DFT results

When BF3 on the monoclinic HfO2(-111) facet, hydroxylated with 2.3 terminal and 2.3 bridging OH per nm² and carrying 2.3 H2O per nm² (molecular adsorbate, areal density 0.76 nm⁻²) is calculated with rev-vdW-DF2//r2SCAN+rVV10 (remark: not checked against measurements; a bond of the surface opens), the binding energy to the surface (negative if bound) is -1.71 eV.
We ran rev-vdW-DF2 on Ir(hfac)(CO)2 adsorbed on Ir(211) (hfac: hexafluoroacetylacetonate) (remark: this method missed its lab check; some starts fell apart, so it may be short-lived) and found that its ΔE_ads (negative for stable adsorption) is -4.20 eV and its formation energy relative to Ir(s), CH4(g), H2O(g), HF(g) and H2(g) is 9.96 eV.
When B-precovered Ru(0001) (23.6 B per nm²) with adsorbed RuOF (surface cell area 1.02 nm²) is calculated with optB88-vdW//rev-vdW-DF2 (remark: the same calculation in rev-vdW-DF2 missed its lab check on clean surfaces; a pose with a barely broken bond is lower; an adsorbed state may be short-lived; the layer has a lower arrangement that the search missed; the search may have missed a lower arrangement of the layer), the ΔE_ads (negative for stable adsorption) is -6.43 eV and the ΔΔE_ads vs. clean surface (positive = weaker binding) is -1.53 eV.
When HiPr-amd adsorbed on Cu(111) (HiPr-amd: N,N'-diisopropylacetamidine) is calculated with r2SCAN+rVV10//rev-vdW-DF2 (remark: the same calculation in rev-vdW-DF2 missed its lab check), the ΔE_ads (negative for stable adsorption) is -1.36 eV and the formation energy relative to CH4(g), NH3(g) and H2(g) is 6.24 eV.
When AlMe2Cl adsorbed on α-quartz SiO2(0001) with 9.7 geminal silanols per nm² (molecular adsorbate, areal density 0.70 nm⁻²) is calculated with RPA+rSE@PBEsol//r2SCAN+rVV10 (remark: not checked against measurements; counts from the monomer, though the vapour can be largely dimers), the binding energy to the surface (negative if bound) is -1.20 eV.
We ran rev-vdW-DF2//r2SCAN+rVV10 on NF3 adsorbate on a hydroxylated α-Al2O3(0001) surface with a bridging OH coverage of 15.3 per nm² (molecular adsorbate, areal density 0.73 nm⁻²) (remark: not checked against measurements) and found that its binding energy to the surface (negative if bound) is -0.19 eV.
We ran ωB97M-V//r2SCAN+rVV10 on ZnEt2 adsorbed on bare Cu2O(111) (molecular adsorbate, areal density 0.81 nm⁻²) (remark: not checked against measurements; at best metastable, as a reacted form is lower in r2SCAN+rVV10) and found that its binding energy to the surface (negative if bound) is -1.90 eV.
When TiCl4 adsorbed on bare rutile GeO2(110) (coverage 0.93 per nm², intact) is calculated with rev-vdW-DF2//r2SCAN+rVV10 (remark: not checked against measurements; partly dissociated, with a bond stretched by over 18%; depends on the slab's thickness; at best metastable, as a reacted form is lower in r2SCAN+rVV10), the binding energy to the surface (negative if bound) is -1.06 eV.
When CH2CCHCCH on Al-terminated θ-CuAl2(001) is calculated with optB88-vdW//rev-vdW-DF2 (remark: the same calculation in rev-vdW-DF2 missed its lab check), the ΔE_ads (negative for stable adsorption) is -3.50 eV and the E_f (vs. CH4(g), H2(g)) is 5.73 eV.
We ran rev-vdW-DF2 on SiI3CH2CHCH2 adsorbed on the (010) surface of NiSi with mixed Ni/Si termination (lattice parameters b < a < c) (remark: this method missed its lab check) and found that its ΔE_ads (negative for stable adsorption) is -2.36 eV and its formation energy relative to CH4(g), SiH4(g), HI(g) and H2(g) is -1.55 eV.
We ran r2SCAN+rVV10 on RuCp2 adsorbed on Si0.5Ge0.5(100)-(2×1), with one Cl on each dimer atom (molecular adsorbate, areal density 0.82 nm⁻²) (remark: not checked against measurements; the gap nearly closes, so it's sensitive to the cell and method; one random arrangement of the alloy) and found that its binding energy to the surface (negative if bound) is -0.57 eV.
When O-precovered Mo(110) (6.2 O per nm²) with adsorbed N2H4 (surface cell area 1.12 nm²) is calculated with r2SCAN+rVV10//rev-vdW-DF2 (remark: the same calculation in rev-vdW-DF2 missed its lab check on clean surfaces), the ΔE_ads (negative for stable adsorption) is -1.80 eV and the ΔΔE_ads vs. clean surface (positive = weaker binding) is 0.08 eV.